Simulation summary

PBEsol gives wurtz-stannite CZSiS (+1.5% (001) biaxial strain) a lowest ω_opt(Γ) (< 0 if imaginary) of 63.25 1/cm.